Simulation summary

[r²SCAN] rhombohedral NaSc2NbO6 (R3): mean electronic relative permittivity = 4.200, long-wavelength refractive index (mean over directions) = 2.049, birefringence (extraordinary less ordinary index) = -0.063
[r²SCAN] elpasolite Na2LiAlH6: mean electronic relative permittivity = 3.319, long-wavelength refractive index (mean over directions) = 1.822, birefringence (extraordinary less ordinary index) = 0.000
[EV93] anti-Ruddlesden–Popper Ca4Bi2O, [100]–[001] shear strain: +1.5% (remark: doubtful): mean electronic relative permittivity = 11.37, long-wavelength refractive index (mean over directions) = 3.372
[GGA-PBEsol] Na2TiTeO6 (R3): mean electronic relative permittivity = 3.886, long-wavelength refractive index (mean over directions) = 1.971, birefringence (extraordinary less ordinary index) = -0.403
[r²SCAN] RbCd2BO3Br2 (R32): mean electronic relative permittivity = 2.535, long-wavelength refractive index (mean over directions) = 1.592, birefringence (extraordinary less ordinary index) = 0.037
[DFT-LDA] trigonal In2SiGeO6 (P31m): mean electronic relative permittivity = 3.949, long-wavelength refractive index (mean over directions) = 1.987, birefringence (extraordinary less ordinary index) = 0.066
[r²SCAN+D4] cubic boron arsenide, at p = 6 GPa: mean electronic relative permittivity = 9.159, long-wavelength refractive index (mean over directions) = 3.026, birefringence (extraordinary less ordinary index) = 0.000 [expt.: BAs (zincblende, F-43m) at ambient pressure: refractive index = 3.29 (298 K)]
[GGA-PBEsol] tetragonal CaInAlTe4 (P4/nbm) (remark: doubtful): mean electronic relative permittivity = 10.72, mean lattice thermal conductivity at 300 K = 1.426 W/(m K), lattice thermal conductivity across the c axis at 300 K = 1.128 W/(m K), lattice thermal conductivity along the c axis at 300 K = 2.022 W/(m K), mean lattice thermal conductivity at 300 K with a single isotope of each element = 1.437 W/(m K), long-wavelength refractive index (mean over directions) = 3.275
[GGA-PBEsol] orthorhombic ScGeNO2 (Imma) (remark: doubtful): mean electronic relative permittivity = 6.938, long-wavelength refractive index (mean over directions) = 2.634
[GGA-PBEsol] monoclinic BaCa3ZnTe5 (Cm) (remark: doubtful): mean electronic relative permittivity = 7.942, long-wavelength refractive index (mean over directions) = 2.818
[DFT-LDA] SrSnSeO6 (P312): mean electronic relative permittivity = 3.537, long-wavelength refractive index (mean over directions) = 1.881, birefringence (extraordinary less ordinary index) = -0.174
[GGA-PBEsol] tetragonal MgBeSi2As4 (I-4) (remark: doubtful): mean electronic relative permittivity = 11.01, long-wavelength refractive index (mean over directions) = 3.319
[r²SCAN] monoclinic Li4Ag3AuS4 (C2/m): mean electronic relative permittivity = 5.394, long-wavelength refractive index (mean over directions) = 2.322
[GGA-PBEsol] orthorhombic Cd2AlPO2 (Cmc21) (remark: doubtful): mean electronic relative permittivity = 7.542, long-wavelength refractive index (mean over directions) = 2.746
[GGA-PBEsol] ZnAlAsS (R3m), +3% biaxial strain in the (10-10) plane, other dimensions held (remark: doubtful): mean electronic relative permittivity = 7.953, long-wavelength refractive index (mean over directions) = 2.820
[GGA-PBEsol] Na3AlAsP (C2/m) (remark: doubtful): mean electronic relative permittivity = 7.189, long-wavelength refractive index (mean over directions) = 2.681